{"compound": "cubic Al2AuPd", "space_group": "Fm-3m", "method": "G0W0 from r2SCAN", "τe at 2 eV (G₀W₀) [fs]": 23.4, "electron inelastic mean free path λ at 2 eV in the G0W0 approximation [nm]": 21.5, "electron inelastic mean free path λ at 5 eV in the G0W0 approximation [nm]": 4.0, "inelastic lifetime τ of 2 eV holes in the G0W0 approximation [fs]": 11.9, "inelastic scattering length of holes at 2 eV in the G0W0 approximation [nm]": 7.4}
{"compound": "hexagonal InCu3", "space_group": "P63/mmc", "method": "G0W0 from r2SCAN", "τe at 2 eV (G₀W₀) [fs]": 13.7, "electron inelastic mean free path λ at 2 eV in the G0W0 approximation [nm]": 15.7, "electron inelastic mean free path λ at 5 eV in the G0W0 approximation [nm]": 4.2, "inelastic lifetime τ of 2 eV holes in the G0W0 approximation [fs]": 19.4, "inelastic scattering length of holes at 2 eV in the G0W0 approximation [nm]": 3.2}
{"compound": "tetragonal SnAu2Sb", "space_group": "P4/mmm", "method": "G0W0 from r2SCAN", "τe at 2 eV (G₀W₀) [fs]": 9.1, "electron inelastic mean free path λ at 2 eV in the G0W0 approximation [nm]": 12.4, "electron inelastic mean free path λ at 5 eV in the G0W0 approximation [nm]": 3.3, "inelastic lifetime τ of 2 eV holes in the G0W0 approximation [fs]": 8.5, "inelastic scattering length of holes at 2 eV in the G0W0 approximation [nm]": 9.4}
{"compound": "ScHf3C4", "space_group": "R-3m", "system": "start: r²SCAN", "method": "G0W0 from r2SCAN", "τe at 2 eV (G₀W₀) [fs]": 13.1, "electron inelastic mean free path λ at 2 eV in the G0W0 approximation [nm]": 11.9, "inelastic lifetime τ of 2 eV holes in the G0W0 approximation [fs]": 4.3, "inelastic scattering length of holes at 2 eV in the G0W0 approximation [nm]": 0.9, "electron inelastic mean free path λ at 5 eV in the G0W0 approximation [nm]": 2.8}